Computed values

Formula, Symmetry, System, Theory, Perpendicular strain ε_⊥ along the (001) normal [%]
tetragonal HfAu5Zn4, #123, ε_biax = -1% in the (001) plane, r2SCAN, 1.486
tetragonal Fe2PtNi3, #123, ε_biax = -1.6% in the (001) plane, PBEsol, 1.846
tetragonal Co3Pd5, #123, ε_biax = -3% in the (001) plane, PBEsol, 3.554
tetragonal Sc5Ag4In, #123, ε_biax = +2.25% in the (001) plane, r2SCAN, -2.756
tetragonal CsRbK2Sr4Bi4, #107, ε_biax = -0.8% in the (001) plane, r2SCAN, 0.713
tetragonal ordered Sn0.625Ge0.375O, #99, ε_biax = +1.2% in the (001) plane, rev-vdW-DF2, -0.830
Cd2InVAs4, I-4, +0.75% biaxial strain in the (001) plane, r2SCAN, -1.067
Nb5Ru, P4/mmm, +2% biaxial strain in the (001) plane, r2SCAN, -1.676
Sr3In2O6, I4/mmm, +1.5% biaxial strain in the (001) plane, r2SCAN, -0.979
NbW6Al, P4/mmm, +0.8% biaxial strain in the (001) plane, r2SCAN, -0.835
tetragonal MoRh6Sn, #123, ε_biax = -1% in the (001) plane, r2SCAN, 1.000
tetragonal TiCu2Ga5, #139, ε_biax = +0.5% in the (001) plane, r2SCAN, -0.578